When Pd3PtP2Te6 (P-3m1) is calculated with optB88-vdW (remark: doubtful: it includes the strain energy of another functional's geometry), the E_mix (ref. Pd2PTe3 and Pt2PTe3, both P-3m1) is 7.688 meV/atom.

We ran r²SCAN-L on PdPt3P2Te6 (C2/m) (remark: doubtful: it includes the strain energy of another functional's geometry) and found that its E_mix (ref. Pd2PTe3 and Pt2PTe3, both P-3m1) is 3.157 meV/atom.